At the transition-state theory on optB88-vdW//r2SCAN+rVV10 level, the reaction [C3H4F3S]* + Ru(EtCp)2 → EtCp* + [C3H4F3S]Ru(EtCp) (Ru(EtCp)2 = bis(ethylcyclopentadienyl)ruthenium) at a full inhibitor layer of CF3C2H4SH (bound by CF3C2H4SH → C3H4SF3* + ½ H2; 5.6 per nm²), less one molecule per cell, on TiN(100) (clean surface) (1.78 nm² supercell, gas pressure 10 Pa) (remark: not checked against measurements; from a constrained structure, not a true saddle; the final products' energy is unknown; with estimated vibrations) shows a log10(r_net / s⁻¹) per site at 150 °C, competing reactions neglected of -64.9, a log10(r_net / s⁻¹) per site at 250 °C, competing reactions neglected of -52.7 and a log10(r_net / s⁻¹) per site at 350 °C, competing reactions neglected of -44.3.

According to transition-state theory on rev-vdW-DF2//r2SCAN+rVV10, the reaction Ru(dmbd)(CO)3 → C9H9O3Ru* + H* (by C-H scission, on the surface's metal atoms; Ru(dmbd)(CO)3 = tricarbonyl(2,3-dimethylbutadiene)ruthenium) on bare TaN(100), cubic phase, distorted (1.54 nm² supercell, gas pressure 10 Pa) (remark: this method missed its lab check on sticking probabilities; a structure isn't fully relaxed; assumes that the H is carried off; includes a rearrangement of the surface; its electronic state is in doubt; other bonds change too; the adsorbed molecule has a nearly broken bond; the ideal slab's distortion is peculiar to this cell; with estimated vibrations) has a log10(r_net / s⁻¹) per site at 150 °C, competing reactions neglected of 3.9, a log10(r_net / s⁻¹) per site at 250 °C, competing reactions neglected of 4.1, a log10(r_net / s⁻¹) per site at 350 °C, competing reactions neglected of 4.1 and a log10(r_net / s⁻¹) per site at 450 °C, competing reactions neglected of 4.1.

According to transition-state theory on HSE06-D3(BJ)//r2SCAN+rVV10, the reaction Ru(EtCp)* + H2 → RuH(EtCp)* + H* (with that H on an atom that held the fragment) on product state of O-H* + Ru(EtCp)(dmpd) → O-Ru(EtCp)* + Hdmpd on a-Al2O3 at 7.2 OH nm⁻² (1.11 nm² supercell, gas pressure 10 Pa) (remark: not checked against measurements; a bond of the adsorbed molecule is much longer than in the gas; one patch of a glass that a learned potential made; the product can fall back, so it assumes a further step that takes 1 s; the slab has a lower form) has a log10(r_net / s⁻¹) per site at 150 °C, competing reactions neglected of -12.4, a log10(r_net / s⁻¹) per site at 250 °C, competing reactions neglected of -12.1, a log10(r_net / s⁻¹) per site at 350 °C, competing reactions neglected of -11.9 and a log10(r_net / s⁻¹) per site at 450 °C, competing reactions neglected of -11.7.

According to transition-state theory on rev-vdW-DF2//r2SCAN+rVV10, the reaction Ru(tmm)(CO)3 → Ru(tmm)(CO)2* + CO* (Ru(tmm)(CO)3 = tricarbonyl(trimethylenemethane)ruthenium) at a full inhibitor layer of (dimethylamino)dimethyl(octyl)silane (bound by SiMe2(nOct)(NMe2) → SiC12H28N* + ½ H2; 1.9 per nm²), less one molecule per cell, on clean ruthenium (0001) surface (1.57 nm² supercell, gas pressure 10 Pa) (remark: not checked against measurements; from a constrained structure, not a true saddle; the rate leaves out the wait in a deeper state, so may be far too fast; the reference layer relaxed to a lower form; the top may be a constrained point on the way into the layer; with estimated vibrations) has a log10(r_net / s⁻¹) per site at 150 °C, competing reactions neglected of 1.0, a log10(r_net / s⁻¹) per site at 250 °C, competing reactions neglected of 0.7 and a log10(r_net / s⁻¹) per site at 350 °C, competing reactions neglected of 0.4.

According to transition-state theory on HSE06-D3(BJ)//r2SCAN+rVV10, the reaction [C9H17N2]* + Ru(tmm)(CO)3 → [C9H17N2]Ru(tmm)(CO)2* + CO (Ru(tmm)(CO)3 = tricarbonyl(trimethylenemethane)ruthenium) at a full inhibitor layer of 1,3-diisopropylimidazol-2-ylidene (bound by IiPr + H* → C9H17N2*; 0.7 per nm²) on methylated amorphous SiO2 (a model of SiOCH), with 2.8 Si-CH3 and 1.4 OH per nm² (1.45 nm² cell, gas at 10 Pa) (remark: not checked against measurements; a higher saddle may lie on the way; a product has no bond to the surface, and might desorb; an upper limit; assumes that the by-product leaves freely; from a constrained structure, not a true saddle; one patch of a glass that a learned potential made; the final products' energy is unknown; the slab may have a lower form; with estimated vibrations) has a log10(r_net / s⁻¹) per site at 150 °C, competing reactions neglected of -26.3, a log10(r_net / s⁻¹) per site at 250 °C, competing reactions neglected of -21.4 and a log10(r_net / s⁻¹) per site at 350 °C, competing reactions neglected of -18.1.

At the transition-state theory on r2SCAN+rVV10 level, the reaction Hf(NMe2)4 → C8H23HfN4* + H* (by C-H scission; Hf(NMe2)4 = tetrakis(dimethylamido)hafnium) at a full inhibitor layer of benzoic acid (bound by PhCOOH → C7H5O2* + ½ H2; 2.0 per nm²) on clean tungsten (110) surface (1.48 nm² supercell, gas pressure 10 Pa) (remark: not checked against measurements; assumes that the H is carried off; with estimated vibrations) shows a log10(r_net / s⁻¹) per site at 150 °C, competing reactions neglected of -5.1, a log10(r_net / s⁻¹) per site at 250 °C, competing reactions neglected of -5.5 and a log10(r_net / s⁻¹) per site at 350 °C, competing reactions neglected of -5.6.

At the transition-state theory on r2SCAN+rVV10 level, the reaction Ru(chd)(CO)2* + H2 → Ru(chd)(CO)2(H2) (which leaves the surface) on amorphous HfO2 with 6.7 OH/nm² after Ru(chd)(CO)3 → Ru(chd)(CO)2* + CO (1.19 nm² supercell, gas pressure 10 Pa) (remark: not checked against measurements; one patch of a glass that a learned potential made) shows a log10(r_net / s⁻¹) per site at 150 °C, competing reactions neglected of -2.5, a log10(r_net / s⁻¹) per site at 250 °C, competing reactions neglected of -0.8, a log10(r_net / s⁻¹) per site at 350 °C, competing reactions neglected of 0.0 and a log10(r_net / s⁻¹) per site at 450 °C, competing reactions neglected of 0.6.

At the transition-state theory on optB88-vdW//r2SCAN+rVV10 level, the reaction Ru(EtCp)2 → C14H17Ru* + H* (by C-H scission; Ru(EtCp)2 = bis(ethylcyclopentadienyl)ruthenium) at a full inhibitor layer of 1,2-ethanedithiol (bound by ethanedithiol → C2H5S2* + ½ H2; 6.1 per nm²) on clean copper (111) surface (1.48 nm² supercell, gas pressure 10 Pa) (remark: not checked against measurements; a surface atom is drawn up, over an unknown barrier; from a constrained structure, not a true saddle; the final products' energy is unknown; with estimated vibrations) shows a log10(r_net / s⁻¹) per site at 150 °C, competing reactions neglected of -20.9, a log10(r_net / s⁻¹) per site at 250 °C, competing reactions neglected of -17.0 and a log10(r_net / s⁻¹) per site at 350 °C, competing reactions neglected of -14.3.

At the transition-state theory on rev-vdW-DF2//r2SCAN+rVV10 level, the reaction C4H7O* + H2O → butanal + OH* at a full inhibitor layer of butanal (bound by butanal → C4H7O* + ½ H2; 6.1 per nm²) on clean cobalt (0001) surface (1.47 nm² supercell, gas pressure 10 Pa) (remark: r2SCAN+rVV10 missed its lab check on layers' densities and losses; a higher saddle may lie on the way; other bonds change too) shows a log10(r_net / s⁻¹) per site at 150 °C, competing reactions neglected of -14.3, a log10(r_net / s⁻¹) per site at 250 °C, competing reactions neglected of -11.5, a log10(r_net / s⁻¹) per site at 350 °C, competing reactions neglected of -9.6 and a log10(r_net / s⁻¹) per site at 450 °C, competing reactions neglected of -8.1.

At the transition-state theory on optB88-vdW//r2SCAN+rVV10 level, the reaction [C5H4N]* + MoF6 → F* + [C5H4N]MoF5* at a full inhibitor layer of pyridine (bound by pyridine → C5H4N* + ½ H2; 4.6 per nm²) on clean molybdenum (110) surface (1.54 nm² supercell, gas pressure 10 Pa) (remark: not checked against measurements; each molecule is taken to wait as the bound ion; from a constrained structure, not a true saddle; the adsorbed precursor is ionized, so this holds only at about one per cell; the product can fall back, so it assumes a further step that takes 1 s; with estimated vibrations) shows a log10(r_net / s⁻¹) per site at 250 °C, competing reactions neglected of -11.8, a log10(r_net / s⁻¹) per site at 400 °C, competing reactions neglected of -9.4 and a log10(r_net / s⁻¹) per site at 550 °C, competing reactions neglected of -7.8.

At the transition-state theory on HSE06-D3(BJ)//r2SCAN+rVV10 level, the reaction [C2H5O]* + Ru(tmm)(CO)3 → [C2H5O]Ru(tmm)(CO)2* + CO (Ru(tmm)(CO)3 = tricarbonyl(trimethylenemethane)ruthenium) at a full inhibitor layer of ethanol (bound by EtOH + OH* → C2H5O* + H2O; 4.5 per nm²) on hydroxylated ZrO2(-111) in the monoclinic phase, with 4.5 bridging OH/nm² (1.33 nm² supercell, gas pressure 10 Pa) (remark: not checked against measurements; an unconfirmed saddle; with estimated vibrations) shows a log10(r_net / s⁻¹) per site at 150 °C, competing reactions neglected of -21.7, a log10(r_net / s⁻¹) per site at 250 °C, competing reactions neglected of -17.7 and a log10(r_net / s⁻¹) per site at 350 °C, competing reactions neglected of -15.0.

At the transition-state theory on rev-vdW-DF2//r2SCAN+rVV10 level, the reaction O-H* + MoOCl4 → O-MoOCl3* + HCl on Si0.5Ge0.5(100), with OH on each dimer's Si and H on its Ge, on alternate sides of the row (1.22 nm² cell, gas at 10 Pa) (remark: this method missed its lab check on sticking probabilities; an electron probably moves on adsorption; one random arrangement of the alloy) shows a log10(r_net / s⁻¹) per site at 150 °C, competing reactions neglected of 3.3, a log10(r_net / s⁻¹) per site at 250 °C, competing reactions neglected of 4.1, a log10(r_net / s⁻¹) per site at 350 °C, competing reactions neglected of 4.1 and a log10(r_net / s⁻¹) per site at 450 °C, competing reactions neglected of 4.0.